Simulation summary

Calculations on orthorhombic intermetallic V2CrPd (space group Ama2, #40) with r²SCAN (remark: doubtful) yield a longitudinal sound velocity vl (polycrystalline) of 5.986 km s⁻¹, a shear sound speed (polycrystalline) of 3.392 km s⁻¹ and a Debye temperature from elastic wave velocities of 467.7 K.

Calculations on triclinic intermetallic Pt7Ni4 (space group P-1, #2) with GGA-PBEsol yield a longitudinal sound velocity vl (polycrystalline) of 4.577 km s⁻¹, a shear sound speed (polycrystalline) of 2.215 km s⁻¹ and a Debye temperature from elastic wave velocities of 310.9 K.

With GGA-PBEsol, we obtain for orthorhombic Sc4Cu4Al4InSn3 (space group Immm, #71) a longitudinal sound velocity vl (polycrystalline) of 5.346 km s⁻¹, a shear sound speed (polycrystalline) of 3.136 km s⁻¹ and a Debye temperature from elastic wave velocities of 399.5 K.

With r²SCAN, we obtain for cubic ordered BaMg0.25Cd0.75 (space group Im-3m, #229) a longitudinal sound velocity vl (polycrystalline) of 2.788 km s⁻¹, a shear sound speed (polycrystalline) of 1.637 km s⁻¹ and a Debye temperature from elastic wave velocities of 159.6 K.

Calculations on cubic manganese nickel selenide MnNi3Se4 (space group P-43m, #215) with MACE-MPA-0 (machine-learned potential) yield a longitudinal sound velocity vl (polycrystalline) of 3.451 km s⁻¹, a shear sound speed (polycrystalline) of 1.800 km s⁻¹ and a Debye temperature from elastic wave velocities of 223.0 K.

Calculations on NbTa7Mo (space group Imm2) with GGA-PBEsol yield a longitudinal sound velocity vl (polycrystalline) of 4.443 km s⁻¹, a shear sound speed (polycrystalline) of 2.138 km s⁻¹ and a Debye temperature from elastic wave velocities of 276.4 K.

Experimentally, InN (P63mc) has a Debye temperature of 660 K (298 K). Calculations on B1 InN with LDA yield a longitudinal sound velocity vl (polycrystalline) of 6.157 km s⁻¹, a shear sound speed (polycrystalline) of 3.560 km s⁻¹ and a Debye temperature from elastic wave velocities of 507.9 K.

Calculations on tetragonal cesium rubidium strontium antimonide CsRb3Sr4Sb4 (space group I4mm, #107) with GGA-PBEsol yield a longitudinal sound velocity vl (polycrystalline) of 2.597 km s⁻¹, a shear sound speed (polycrystalline) of 1.361 km s⁻¹ and a Debye temperature from elastic wave velocities of 127.6 K.